Calculated properties

Compound; Case; Method; Remark; Result
aqueous equilibrium [Cd(C6H6O7)(H2O)3] + 2 H2O ⇌ [Cd(C6H5O7)(H2O)5]⁻ + H⁺; ligand, in any protonation state: citrate; r²SCAN-D4/SMD//B3LYP-D4 with no outer waters and a literature proton hydration energy; "the same calculation in ωB97M-V/SMD missed its lab check; the method's mean absolute error on like measurements is 4.0 log units"; acid ionization constant (pK_a) at 25 °C 6.0
aqueous-phase conversion of [Ca(H₃SiO₄)(H₂O)₆]⁺ to [Ca(H₂SiO₄)(H₂O)₆] with release of H⁺; ligand, in any protonation state: silicate; ωB97M-V/SMD//B3LYP-D4 with no outer waters and a literature proton hydration energy; "this method missed its lab check; the method's mean absolute error on like measurements is 4.1 log units"; "acid ionization constant (pK_a) at 25 °C 13.1; standard reaction free energy ΔG° at 25 °C 74.7 kJ mol⁻¹"
aqueous-phase conversion of [Hg(HSO₄)(H₂O)₅]⁺ to [Hg(SO₄)(H₂O)₅] with release of H⁺; ligand, in any protonation state: sulfate; r²SCAN-D4/SMD//B3LYP-D4 with no outer waters and a literature proton hydration energy; "the same calculation in ωB97M-V/SMD missed its lab check; the method's mean absolute error on like measurements is 4.0 log units"; acid ionization constant (pK_a) at 25 °C -2.2
the aqueous equilibrium [La(C2H6O7P2)(H2O)6]⁺ ⇌ [La(C2H5O7P2)(H2O)5] + H2O + H⁺; ligand, in any protonation state: 1-hydroxyethane-1,1-diphosphonate; ωB97M-V/SMD//B3LYP-D4 with 12 explicit outer waters; "this method missed its lab check; the method's mean absolute error on like measurements is 1.6 log units"; "acid ionization constant (pK_a) at 25 °C 7.4; standard reaction free energy ΔG° at 25 °C 42.2 kJ mol⁻¹"
protolytic equilibrium [Mg(C₄H₄O₆)(H₂O)₅] ⇌ H⁺ + [Mg(C₄H₃O₆)(H₂O)₄]⁻ + H₂O in aqueous medium; ligand, in any protonation state: L-tartrate; ωB97M-V/SMD//B3LYP-D4 with no outer waters and a literature proton hydration energy; "this method missed its lab check; the method's mean absolute error on like measurements is 4.1 log units"; "acid ionization constant (pK_a) at 25 °C 14.3; standard reaction free energy ΔG° at 25 °C 81.7 kJ mol⁻¹"
the aqueous equilibrium [Pb(C2H3O2)(H2O)3]⁺ ⇌ [Pb(C2H3O2)(OH)(H2O)] + H2O + H⁺; ligand, in any protonation state: acetate; DLPNO-CCSD(T)/CBS//B3LYP-D4 plus ωB97M-V/SMD solvation with no outer waters and a literature proton hydration energy; "the same calculation in ωB97M-V/SMD missed its lab check; the method's mean absolute error on like measurements is 4.4 log units"; acid ionization constant (pK_a) at 25 °C 7.6
H⁺ release from [La(C₆H₅O₂)(H₂O)₇]²⁺ yielding [La(C₆H₄O₂)(H₂O)₆]⁺ + H₂O in water; ligand, in any protonation state: catecholate; ωB97M-V/SMD//B3LYP-D4 with 12 explicit outer waters; "this method missed its lab check; the method's mean absolute error on like measurements is 1.6 log units"; "acid ionization constant (pK_a) at 25 °C 4.1; standard reaction free energy ΔG° at 25 °C 23.7 kJ mol⁻¹"